Q: What does PET-MAD-S 1.6 (machine-learned potential) give for ZnTlF<sub>3</sub> [Pm-3m, #221]?
A: The volume is 14.0 Å³ per atom.

Task: estimate the LDA result for ZnCaP [C2/m, #12].
Answer: volume 19.8 Å³ per atom